DFT results

Formula, Space group, Functional, Result
beta-Ti4Bi2O11, -, DFT-HSE06, calculated direct band gap 3.99 eV
monoclinic GaGeO3, "C2/c, No. 15", DFT-HSE06, calculated direct band gap 3.25 eV
Al2GeSe, P-4m2, DFT-HSE06, calculated direct band gap 1.21 eV; D_calc 3.58 g/cm³; E_compound − E_competing phases 26 meV per atom
K4BeAs2, R-3m, DFT-HSE06, calculated direct band gap 1.57 eV